Calculated properties

Within HSE, CaCu₂O₃ [Pmmn] (+1.5% uniaxial strain along [100]) is found to have a volume of 12.4 Å³ per atom.